DFT results

Formula, Space group, Case, Theory, Strain energy [meV/atom], Uniaxial tensile stress (negative in compression) [GPa]
TaVCo4, F-43m, -1.2% uniaxial strain along [001], CHGNet 0.3.0 (machine-learned potential), 0.539, -1.145